DFT results

Formula & Symmetry & System & Theory & Result \\
\hline
rock-salt cadmium oxide & - & +2% biaxial strain parallel to (001), zero out-of-plane strain & r²SCAN & density of states within about 0.2 eV of the Fermi level 0.058 states/eV per atom; energy relative to the unstrained cell 10.00 meV/atom; mean in-plane stress, positive in tension 5.789 GPa \\
Sc₂SbTe & Pmmn & in the unit cell of Sc₂SbSe & HSEsol & density of states within about 0.2 eV of the Fermi level 0.347 states/eV per atom \\
Ni₄BSi & P4/mmm & - & M11-L & density of states within about 0.2 eV of the Fermi level 0.334 states/eV per atom \\
ScCoC2 & Amm2 & - & r²SCAN & density of states within about 0.2 eV of the Fermi level 0.360 states/eV per atom; shear modulus (Hill average) 103.5 GPa; Young's modulus (Hill average) 263.4 GPa; Poisson's ratio (Hill average) 0.273; longitudinal speed of sound in a polycrystal 8.063 km/s; transverse speed of sound in a polycrystal 4.506 km/s \\
ZrPd2Ga & P63/mmc & - & LDA & density of states within about 0.2 eV of the Fermi level 0.615 states/eV per atom \\
Ca₂In & P6̄2m & in the unit cell of Sr₂In & GGA-PBEsol & density of states within about 0.2 eV of the Fermi level 0.742 states/eV per atom; shear modulus (Hill average) 9.41 GPa; Young's modulus (Hill average) 22.56 GPa; elastic constant C11 25.40 GPa; elastic constant C12 7.08 GPa; elastic constant C13 8.98 GPa \\
CaLaIrZn & Amm2 & -0.75% axial strain in the [001] direction & TM & density of states within about 0.2 eV of the Fermi level 0.671 states/eV per atom; mean Fermi velocity 3.559 10⁵ m/s \\
V6GaFe & Pm-3 & - & SCAN & density of states within about 0.2 eV of the Fermi level 0.835 states/eV per atom \\
Mg₃Pd₄Ga₂ & P3̄m1 & +1.2% (0001) biaxial strain & r2SCAN+SOC & density of states within about 0.2 eV of the Fermi level 0.343 states/eV per atom; mean in-plane stress, positive in tension 2.643 GPa \\
Ti₅Rh₄Co & P4/mmm & - & GGA-PBEsol & density of states within about 0.2 eV of the Fermi level 1.163 states/eV per atom; spin polarisation near the Fermi level -0.33 % \\
TiZrCN & R3m & -1.6% axial strain in the [11̄00] direction & r²SCAN & density of states within about 0.2 eV of the Fermi level 0.292 states/eV per atom; mean Fermi velocity 6.802 10⁵ m/s; energy relative to the unstrained cell 4.051 meV/atom; uniaxial stress, positive in tension -7.188 GPa \\
Hf₅C₄O & R3̄m & in the unit cell of Ti₅C₄O & HSE & density of states within about 0.2 eV of the Fermi level 0.192 states/eV per atom \\